When cupric oxide (CuO) (space group No. 15) is calculated with r2SCAN+U+rVV10, the incompressibility is 164 GPa. When tin(IV) pyrophosphate (SnP$_{2}$O$_{7}$) (space group No. 148) is calculated with r2SCAN, the incompressibility is 62 GPa. When Sc2TiCoPd8 (space group P4/mmm) is calculated with r2SCAN, the incompressibility is 164 GPa. When Al$_{2}$Fe$_{3}$Sc (space group No. 12) is calculated with r2SCAN, the incompressibility is 101 GPa. We ran r2SCAN+rVV10 on Mg$_{10}$Bi$_{2}$Te$_{7}$ (space group No. 5) and found that its incompressibility is 37 GPa. We ran PBEsol on Fe$_{3}$TiC (space group No. 221) and found that its incompressibility is 284 GPa. We ran PBEsol on Pd$_{5}$CoTi$_{2}$ (space group No. 63) and found that its incompressibility is 208 GPa. When Mn$_{2}$LiN$_{3}$ (space group No. 166) is calculated with r2SCAN, the incompressibility is 116 GPa. When Zr$_{3}$Ba$_{2}$S$_{8}$ (space group No. 12) is calculated with r2SCAN+rVV10, the incompressibility is 53 GPa. When W$_{2}$Si (space group No. 70) is calculated with r2SCAN, the incompressibility is 300 GPa. When V5Si4O13F2 (space group P1) is calculated with r2SCAN+rVV10, the incompressibility is 57 GPa. We ran r2SCAN on RhRu$_{3}$ (space group No. 194) and found that its incompressibility is 319 GPa. When CdAg$_{2}$SiS$_{4}$ (space group No. 31) is calculated with r2SCAN+rVV10, the incompressibility is 64 GPa. When Tl2S (space group P-3m1) is calculated with r2SCAN+rVV10, the incompressibility is 21 GPa. When Sn$_{4}$Ni$_{3}$Ti$_{4}$ (space group No. 215) is calculated with r2SCAN, the incompressibility is 120 GPa. When NdMn2SnSi (space group I4mm) is calculated with r2SCAN, the incompressibility is 77 GPa.